Simulation summary

DFT-r2SCAN gives ScTaSbO<sub>6</sub> (P4<sub>2</sub>nm, tetragonal) a quadrupole coupling size (Ta) of 1509 MHz, a highest NQR line (Ta) of 316 MHz, a field gradient Vzz (Sb) of 3.40 ×10²¹ V/m², a field gradient's asymmetry (Sb) of 0.44, a quadrupole coupling size (Sb) of 44.7 MHz and a highest NQR line (Sb) of 12.9 MHz.
DFT-r2SCAN predicts that Pt<sub>2</sub>ZnAl (I4/mmm, tetragonal) has a quadrupole coupling size (Al) of 3.35 MHz and a highest NQR line (Al) of 1.01 MHz.
r²SCAN+U gives NiRhBO<sub>5</sub> (P-1, triclinic) a nearest neighbours (B–O) of 1.47 Å, a nearest neighbours (Rh–O) of 1.86 Å and a nearest neighbours (Ni–O) of 1.91 Å.
r²SCAN+U+rVV10 shifted to the HSE06 gap predicts that Mn<sub>3</sub>SBr<sub>7</sub> (P3, trigonal) has a calculated onset above band gap of 0.27 eV, an onset of direct absorption at 10 per μm of 1.14 eV, a direct absorption at 589 nm of 30 per μm and an efficiency of an ideal solar cell 0.5 μm thick by direct absorption of 21.5 %.
DFT-r2SCAN gives GaBF4 (Pnma) a mean electron effective mass of 0.93 m_e.
DFT-r2SCAN gives SrAu<sub>2</sub>In<sub>2</sub> (I4/mmm, tetragonal) a shear modulus of 19.6 GPa, a Young's modulus of 53.6 GPa, a Poisson ratio of 0.37, a density of 9.50 g/cm³, a hydrostatic bulk modulus of 66.7 GPa and a universal anisotropy index of 0.30.
DFT-r2SCAN gives Nb<sub>3</sub>CoB<sub>7</sub> (Cmcm, orthorhombic) a states at the Fermi level per eV per atom of its element (Nb 4d) of 0.67, a states at the Fermi level per eV per atom of its element (Co 3d) of 1.00 and a states at the Fermi level per eV per atom of its element (B 2p) of 0.13.
DFT-r2SCAN predicts that MgPd<sub>4</sub>Zn<sub>2</sub>Ge (P4/mmm, tetragonal) has a formation energy of -0.5 eV/atom.
DFT-r2SCAN predicts that Na<sub>2</sub>PtF<sub>6</sub> (P4<sub>2</sub>/mnm, tetragonal) has a mean Bader basin volume (Na) of 8.2 Å³, a mean Bader basin volume (Pt) of 12.4 Å³ and a mean Bader basin volume (F) of 16.0 Å³.
r²SCAN+rVV10 gives WOBr<sub>4</sub> (I4/m, tetragonal) a mean Bader basin volume (W) of 11.2 Å³, a mean Bader basin volume (O) of 12.9 Å³ and a mean Bader basin volume (Br) of 32.9 Å³.
DFT-r2SCAN predicts that Sc3B4 (Immm) has a formation energy of -0.7 eV/atom.
r²SCAN+rVV10 shifted to the HSE06 gap predicts that C14H18 (P21/c) has a refractive index at 589 nm (along b) of 1.66, a refractive index at 589 nm (at 35° from a) of 1.67 and a refractive index at 589 nm (at 13° from c) of 1.83.
DFT-r2SCAN gives TaRuB (Pmma, orthorhombic) a formation energy of -0.7 eV/atom.
DFT-r2SCAN gives SrMg<sub>2</sub>Pt (Cmcm, orthorhombic) a quadrupole coupling size (Mg) of 6.79 MHz and a highest NQR line (Mg) of 1.92 MHz.
DFT-r2SCAN gives tetragonal potassium hexafluorobismuthate (P4$_{2}$/mcm) a formation energy of -2.4 eV/atom.
DFT-r2SCAN predicts that YCuS<sub>2</sub> (P2/m, monoclinic) has a nearest neighbours (Cu–S) of 2.31 Å and a nearest neighbours (Y–S) of 2.72 Å.
DFT-r2SCAN gives ZrZnIn (Amm2, orthorhombic) a states at the Fermi level of 0.43 per eV per atom.
r²SCAN+U+rVV10 gives Co(BF<sub>4</sub>)<sub>2</sub> (C2/c, monoclinic) a bulk modulus of 14 GPa.
r²SCAN+U predicts that Sr4CoMn2O9 (P1) has a hole mass (at 2° from the normal to the bc plane) of 3.3 m_e, a hole mass (at 2° from [011]) of 18 m_e and a hole mass (along [01−1]) of 50 m_e.
r²SCAN shifted to the HSE06 gap gives ordered Hg<sub>0.5</sub>Zn<sub>0.5</sub>S (Pmc2<sub>1</sub>, orthorhombic) a calculated onset above band gap of 0.11 eV, an onset of direct absorption at 10 per μm of 3.05 eV, a direct absorption at 589 nm of 5.1 per μm and an efficiency of an ideal solar cell 0.5 μm thick by direct absorption of 27.3 %.
r²SCAN+U gives Ca<sub>2</sub>CoFeO<sub>6</sub> (P-1, triclinic) a magnetisation of 0.77 T and a spin polarisation at Fermi level of 100 %.
DFT-r2SCAN gives Y3Ir3Si (C2/m) a nearest neighbours (Ir–Si) of 2.36 Å, a nearest neighbours (Ir–Ir) of 2.67 Å, a nearest neighbours (Y–Ir) of 2.86 Å and a nearest neighbours (Y–Si) of 2.95 Å.
r²SCAN+rVV10 shifted to the HSE06 gap gives RbBaTaS<sub>4</sub> (Pnma, orthorhombic) an onset of direct absorption at 1 per μm of 3.42 eV, a calculated onset above band gap of 0.04 eV, an onset of direct absorption at 10 per μm of 3.73 eV, a direct absorption at 589 nm of 0.00 per μm and an efficiency of an ideal solar cell 0.5 μm thick by direct absorption of 1.6 %.
r²SCAN+U gives CoTcF<sub>6</sub> (R-3, rhombohedral) a field gradient Vzz (Co) of 8.98 ×10²¹ V/m², a field gradient's asymmetry (Co) of 0.00, a quadrupole coupling size (Co) of 91.2 MHz, a highest NQR line (Co) of 19.5 MHz, a field gradient Vzz (Tc) of -0.34 ×10²¹ V/m² and a field gradient's asymmetry (Tc) of 0.00.